Calculated properties

According to DFT-r2SCAN, Y5Ge3O (P63/mcm) has a lattice parameter along the a axis of 8.434 Å and a cell length c of 6.285 Å.
According to GLLB-SC, MgZn5Se4Te2 (P31m) has a calculated E_gap of 2.3 eV.
According to DFT (LDA), cubic Sc₆Ga₂N (No. 225) has a density of states within about 0.4 eV of the Fermi energy of 0.863 states/eV per atom.
According to HSEsol+SOC, the (112̄0) surface of rhombohedral InGa₃PAs₃ (No. 160) (8.1 Å film) has a calculated E_gap of 1.7 eV.
According to vdW-DF, the Si_Zn defect (12-fold site) in cubic Zr₃Zn₃N (No. 227) (1 in 12) has a density of states within about 0.4 eV of the Fermi energy of 0.632 states/eV per atom.
According to rev-vdW-DF2, tetragonal LaRh₄Sn₆ (No. 121) has a density of states within about 0.4 eV of the Fermi energy of 0.448 states/eV per atom.
According to DFT-HSE06, the (100) surface of tetragonal YNbSn (No. 129) (6.2 Å film) (remark: doubtful: it includes the strain energy of another functional's geometry) has a surface formation energy of 1.6 J/m2.
At the DFT-HSE06 level, the (110) surface of CaLaYAg (P4mm) (7.7 Å film) shows a calculated E_gap of 0.0 eV.
According to vdW-DF2, P substituting for Se in NbSeI3 (C2/c) (1 in 8) has a total spin magnetic moment of the cell of 1 μ_B and a largest on-site spin moment of 0.357 μ_B.
According to HSE06+D3(BJ), WSSe (Pm) has an electron effective mass of 0.50 m_e.
According to PET-OMAD-S (machine-learned potential), the neutral Ru_Si defect in tetragonal Ru₃GeSi₂ (No. 123) (24-atom cell, from the pure elements) has an E_form of 2.6 eV.
At the DFT-HSE06 level, the (110) surface of orthorhombic HfTi₃Ga₂ (No. 26) (9.5 Å film) shows a calculated E_gap of 0.0 eV.
At the DFT-PBEsol level, the neutral Nb_Ru defect in cubic NbMnRuIr (No. 216) (32-atom cell, from the pure elements) shows an E_form of 0.2 eV.
At the LAK level, orthorhombic Si₄C₃Ge (No. 25) shows a density of states within about 0.4 eV of the Fermi energy of 0.091 states/eV per atom.
At the HSE12s level, trigonal HfMoAs (No. 157) shows a density of states within about 0.4 eV of the Fermi energy of 0.314 states/eV per atom.
According to SCAN, monoclinic Be₂MgZnGe₄N₈ (No. 6) (remark: doubtful: it includes the strain energy of another functional's geometry) has a heat of formation of -0.5 eV per atom.